First-principles data

| Crystal | Case | Functional | Remark | Result |
|---|---|---|---|---|
| O-Ru(cymene)(chd·H)*-decorated amorphous SiO2 (4.1 OH per nm²), made by O-H* + Ru(cymene)(chd) → O-Ru(cymene)(chd·H)* | reaction Ru(cymene)(chd·H)* + H2 → Ru(chd·H)(H2)* + cymene (with further changes of bonds), lateral cell area 1.45 nm², under 10 Pa of gas | transition-state theory on HSE06-D3(BJ)//r2SCAN+rVV10 | not checked against measurements; a lower path may exist; one patch of a glass that a learned potential made; the precursor's own reaction is doubtful; the saddle covers only part of the step; the slab has a lower form; with estimated vibrations | kB T² d ln k/dT for the reaction from the adsorbed state at 250 °C 1.25 eV; log10 of the rate constant from the adsorbed state in s⁻¹ at 250 °C -0.4; lg of the reactive collision probability at the surface at 250 °C -11.9 |
| clean TiN (100) facet | reaction Ru(EtCp)2 → C14H17Ru* + H* (by C-H scission, on the surface's metal atoms; Ru(EtCp)2 = bis(ethylcyclopentadienyl)ruthenium) at a full inhibitor layer of octylphosphonic acid (bound by OctPO3H2 → PC8H18O3* + ½ H2; 5.0 per nm²), lateral cell area 1.78 nm², under 10 Pa of gas | transition-state theory on rev-vdW-DF2//r2SCAN+rVV10 | not checked against measurements; from a constrained structure, not a true saddle; its electronic state is in doubt; with estimated vibrations | kB T² d ln k/dT for the reaction from the adsorbed state at 250 °C 3.45 eV; log10 of the rate constant from the adsorbed state in s⁻¹ at 250 °C -19.7 |
| amorphous HfO2 with 6.7 OH per 100 Å² of surface | reaction [C2H5O]* + Hf(NEtMe)4 → NEtMe* + [C2H5O]Hf(NEtMe)3 (Hf(NEtMe)4 = tetrakis(ethylmethylamido)hafnium) at a full inhibitor layer of ethanol (bound by EtOH + OH* → C2H5O* + H2O; 5.9 per nm²), lateral cell area 1.19 nm², under 10 Pa of gas | transition-state theory on ωB97M-V//r2SCAN+rVV10 | not checked against measurements; crowded by its periodic images; from a constrained structure, not a true saddle; one patch of a glass that a learned potential made; with estimated vibrations | kB T² d ln k/dT for the reaction from the adsorbed state at 250 °C 2.64 eV; log10 of the rate constant from the adsorbed state in s⁻¹ at 250 °C -16.1 |